Simulation summary

Formula; Symmetry; Case; Theory; Remark; Result
aminated monoclinic HfO2 (001) carrying 3.8 μ-NH2 per nm² plus 3.8 μ-OH per nm²; -; recoil ejection of O from the surface, kick along the outward normal to the O atom, which has 2 O-Hf bonds to the surface and lies 1.25 Å below the highest atom, 1.06 nm² cell at 0 K; DFT (r2SCAN); not checked against measurements; E_removal (neutral O to infinite separation, unrelaxed) 9.65 eV
Ta2AlC; P6_3/mmc; Be at an interstitial site (Be_i); RPBE on r2SCAN geometries; not checked against measurements; heat of solution of Be from bulk beryllium 0.88 eV
oxidative addition IrCl3(g) + CH3OH(g) → IrH(CH3O)Cl3(g); -; -; CCSD(T)//ωB97X-D3(BJ); "the same calculation in ωB97M-V missed its lab check on activation energies; strong spin-orbit coupling is left out; its basis overbinds saddles with such heavy atoms, so the barrier is probably too low"; ΔH‡ (298 K, triplet path, vs. separated reactants) 44.2 kJ/mol
Si(100)-(2×1):Cl with Cl–Si–Si–Cl dimers; -; "O atom (in C13H17HfO; bonded to C and Hf) of reacted Hf(MeCp)2Me(OMe) (split into C13H17ClHfO (with Cl from the slab, with no bond to the surface) and CH3 (on Si)), coverage 0.42 per nm²"; r2SCAN+rVV10; other products may be lower; "bond distance R(O–C) 1.40 angstrom; bond distance R(O–Hf) 1.94 angstrom; height relative to the topmost heavy atom of the surface before adsorption 5.6 angstrom"
defect complex of Sn_In and F near the interface of amorphous HfO2 on amorphous In2O3; -; 3.0 Å into the amorphous In2O3 from interface 1; hybrid DFT (HSE06); "one site in one model; includes a wider rearrangement of the stack; not checked against measurements"; "detachment energy of fluorine as a free atom, with the charge state staying at +2 3.14 eV; F binding energy with E_F at the valence band edge of a-In2O3 (free-atom reference, positive = bound) 1.13 eV; detachment energy of fluorine as a free atom when the Fermi level lies at midgap of amorphous In2O3 2.15 eV"
bare W(110) slab; -; intact adsorbed MgCp2, coverage 0.88 per nm²; r2SCAN on r2SCAN+rVV10 geometries; partly dissociated, with a bond stretched by over 18%; work function after adsorption 3.57 eV
(111) surface of CdF2; -; reaction Cd* + F* + H2(g) → CdH* + HF(g) at a top Cd atom (originally bonded to 7 F), 1.50 nm² cell; RPBE//r2SCAN+rVV10; "not checked against measurements; a state may be metastable"; reaction energy of ligand uptake 1.10 eV
second transition state (TS2) in the mechanism by which HF cleaves the Ge–O bond of Ge(OH)3-OGe(OH)3 (a cluster representing GeO2) in water; -; "4 further explicit waters, etchant at 1 mol/L, associative path; at this point: Ge-O breaks and H transfer"; B3LYP-D4/C-PCM; -; "distance between the central Ge and the leaving O 2.049 angstrom; abs(ν_imag) 667 cm^-1"
the reaction SiCl2N(C(CH3)(NCH(CH3)2))(CH(CH3)2)* → SiClN(C(CH3)(NCH(CH3)2))(CH(CH3)2)* + Cl* on Ni/Si-terminated NiSi(010) (axes b < a < c); -; -; harmonic transition-state theory on r2SCAN+rVV10//rev-vdW-DF2; the same calculation in rev-vdW-DF2 missed its lab check on barriers; "log10 of the rate constant of the forward reaction in s⁻¹ at 200 °C 10.4; log10 of the rate constant of the forward reaction in s⁻¹ at 300 °C 10.8; log10 of the rate constant of the forward reaction in s⁻¹ at 400 °C 11.0; base-10 logarithm of the per-site reverse rate constant in s⁻¹ at 300 °C and unit coverages 6.2"
1T-hafnium disulphide; -; Pb dopant on a Hf site (PbHf); hybrid DFT (HSE06); -; "nearest-neighbor Pb-S distance (charge state 0) 2.62 angstrom; displacement of Pb from the lattice site in charge state 0 0.00 angstrom; nearest-neighbor Pb-S distance (charge state -1) 2.70 angstrom; displacement of Pb from the lattice site in charge state -1 0.02 angstrom; nearest-neighbor Pb-S distance (charge state -2) 2.75 angstrom; displacement of Pb from the lattice site in charge state -2 0.01 angstrom"
unsupported (001) nanosheet comprising 6 cationic layers of orthorhombic Pca21-HfO2; -; polar axis c, 1×2 cell, with 2 × (OH⁻ added on the positive face and H⁺ added on the negative face), doped with 1 Mg for Hf and 1 O vacancy per 52 Å² cell, dopants in the outermost cation layer at the polarization's negative face; one-shot HSE06 on r2SCAN+rVV10 orbitals and geometries; "the same calculation in r2SCAN+rVV10 missed its lab check; the doped film is only metastable with the dopants in the middle; includes a lasting rearrangement of the host with the dopants in the middle; includes a rearrangement of a face with the dopants in the middle"; segregation energy relative to the film midplane, with E_seg < 0 meaning segregation is favourable -0.546 eV per Mg
amorphous In-Zn oxide (In:Zn = 2:1); -; "Zn atom (bonded to 4 O; 3.82 Å from the defect) at interstitial H (charge -1; as a hydroxyl; nearest metals Zn at 2.5 Å, Zn at 2.6 Å, In at 2.7 Å, In at 2.8 Å and In at 2.9 Å)"; DFT (r2SCAN); "not checked against measurements; a learned potential made the glass; metals trap two of the electrons, and in HSE06 such forms are almost never as stable as charge +1; includes a lasting rearrangement of the glass; without the cell's charged background, about 0.2 eV higher per unit of positive charge; with the core hole its sign may differ"; "initial-state contribution to the Zn 1s binding energy shift from the average over Zn atoms in the defect-free film 0.12 eV; Zn 1s binding energy shift without final-state effects, relative to the same atom in the absence of the defect 0.10 eV"